Calculated properties

When C6H6GaIO2 [P-1] is calculated with vdW-DF2 (remark: doubtful: it includes the strain energy of another functional's geometry), the formation enthalpy is -0.4 eV atom⁻¹.
When Bi2TeO6 [Cmce] is calculated with LDA (remark: doubtful: it includes the strain energy of another functional's geometry), the formation enthalpy is -1.5 eV atom⁻¹.
We ran MACE-MPA-0 (machine-learned potential) on L12 Pd3Au [Pm-3m] and found that its formation enthalpy is -0.1 eV atom⁻¹.
We ran RPA@r²SCAN on TiNi2Zn [P4/mmm] and found that its formation enthalpy is -0.3 eV atom⁻¹.
We ran HSE on LiAlSe2 [I4/mcm] (remark: doubtful: it includes the strain energy of another functional's geometry) and found that its formation enthalpy is -1.1 eV atom⁻¹.
We ran r²SCAN on ZrRuCoGe [P-43m] and found that its formation enthalpy is -0.5 eV atom⁻¹.
We ran PET-OMat-S (machine-learned potential) on CoGe2 [C2/m] and found that its formation enthalpy is -0.1 eV atom⁻¹.
We ran r²SCAN on LuGaH4F2 [I4/mmm] and found that its formation enthalpy is -1.2 eV atom⁻¹.
We ran SevenNet-0 (machine-learned potential) on BaBiAsO6 [P312] and found that its formation enthalpy is -1.6 eV atom⁻¹.
When CaCdPH [P63mc] is calculated with HSE (remark: doubtful: it includes the strain energy of another functional's geometry), the formation enthalpy is -0.6 eV atom⁻¹.
When MgZn8 [I4/mmm] is calculated with PET-OMAD-S (machine-learned potential), the formation enthalpy is 0.0 eV atom⁻¹.
When Cu3VS3Te [R3m] is calculated with SevenNet-l3i5 (machine-learned potential), the formation enthalpy is -0.5 eV atom⁻¹.
When PdAgZnCd [F-43m] is calculated with PET-OMat-S (machine-learned potential), the formation enthalpy is -0.2 eV atom⁻¹.
We ran rSCAN on Lu2N [P6_3mc] (remark: doubtful: it includes the strain energy of another functional's geometry) and found that its formation enthalpy is -1.3 eV atom⁻¹.
We ran RPA@r²SCAN on NbRu2In [Fm-3m] (remark: doubtful: it includes the strain energy of another functional's geometry) and found that its formation enthalpy is -0.4 eV atom⁻¹.
We ran r²SCAN on DyMoO4 [I4_1/amd] (remark: doubtful: it includes the strain energy of another functional's geometry) and found that its formation enthalpy is -2.8 eV atom⁻¹.
When H4Pb2CuO4Br2 [P4mm] is calculated with GGA-PBEsol, the formation enthalpy is -1.0 eV atom⁻¹.
When TiNi6Si [P4/mmm] is calculated with PET-OMat-S (machine-learned potential), the formation enthalpy is -0.5 eV atom⁻¹.
When Ni2AgSn [Ama2] is calculated with r²SCAN, the formation enthalpy is 0.1 eV atom⁻¹.
We ran GGA-PBEsol on NaAl2S3I [Cm] and found that its formation enthalpy is -1.1 eV atom⁻¹.
When NbNi2Al3 [P4/mmm] is calculated with LDA, the formation enthalpy is -0.6 eV atom⁻¹.
When ordered CdSe0.125Te0.875 [Pmm2] is calculated with SCAN+rVV10, the formation enthalpy is -0.5 eV atom⁻¹.
When Al3N2P [Cmc2_1] is calculated with vdW-DF-C09 (remark: doubtful: it includes the strain energy of another functional's geometry), the formation enthalpy is -1.3 eV atom⁻¹.
We ran GGA-PBEsol on Hf2AlO [P6_3/mmc] and found that its formation enthalpy is -1.4 eV atom⁻¹.